Task: estimate the DFT-r2SCAN result for AuPd2Nb (space group Pm, #6).
Answer: first-neighbor distance r(Nb–Pd) 2.70 Å, first-neighbor distance r(Pd–Au) 2.73 Å and first-neighbor distance r(Nb–Au) 2.74 Å